DFT results

BEEF-vdW predicts that the (100) SrY4Se5 surface (C2/m) (film thickness 11.8 Å) (remark: doubtful: it includes the strain energy of another functional's geometry) has a surface energy of 0.88 J/m².